Simulation summary

[HSEsol] Sc2O3 [C2/m]: calculated minimum direct band gap = 5.677 eV; vs measured: Sc2O3 (Ia-3): band gap = 5.7 eV
[r2SCAN] Au7Al3 [C2/m] (remark: doubtful: this method may have relaxed the cell to another structure than the given one): volume = 17.3 Å3/atom
[SevenNet-0 (machine-learned potential)] Ba3HfZr2As6 [C2/m]: wavenumber of the lowest-lying optical phonon at the Brillouin zone centre (negative if imaginary) = 49.77 1/cm
[optB88-vdW] Rh2AgGe [Pm-3m]: mean density of states in a window of roughly ±0.4 eV centred on E_F = 0.548 states/eV per atom
[MACE-MPA-0 (machine-learned potential)] FeGaSn [Pmmm] (remark: not the ground state; without LO-TO splitting): highest optical phonon frequency at Γ = 235 1/cm
[r2SCAN+D3(BJ)] Ga2SnI6 [R3]: ΔH_f = -0.78 eV atom⁻¹
[SevenNet-l3i5 (machine-learned potential)] Sc2FeAl4Si2 [I4/mmm]: bulk modulus B_0 = 101 GPa
[SG4] beta-tellurium trioxide: directionally averaged hole effective mass (harmonic mean) = 2.803 m_0
[SCAN] ZnInAsSe [R3m], (0001)-plane biaxial strain: +4.5%, cell clamped out of plane: calculated minimum direct band gap = 0.205 eV
[r2SCAN] In5N2P3 [Imm2]: volume = 21.1 Å3/atom
[HSE03] FeSi-type ZrSb: Hill-averaged Poisson ratio = 0.256, longitudinal wave velocity of the polycrystalline aggregate = 5.078 km/s, S-wave velocity of the polycrystalline material = 2.906 km/s, θ_D^el = 340.5 K
[PBEsol] Ca5PdAg4 [P4/mmm], +0.5% uniaxial strain along [100]: mean density of states in a window of roughly ±0.2 eV centred on E_F = 0.593 states/eV per atom, strain energy = 0.106 meV per atom, longitudinal stress in uniaxial tension (+) or compression (−) = 0.191 GPa
[LAK] ZrSn2S4Se2 [Cm], +1.6% uniaxial strain along [010]: calculated minimum direct band gap = 1.651 eV
[HSE06] BaGdO6I [P312]: calculated band gap E_g = 3.83 eV
[DD-RSH-CAM] MgGa2O4 [R3m]: calculated minimum direct band gap = 5.917 eV
[SevenNet-l3i5 (machine-learned potential)] AuAg4CuSn4 [Pm], (100) in-plane biaxial strain of +0.5%: volume = 22.0 Å3/atom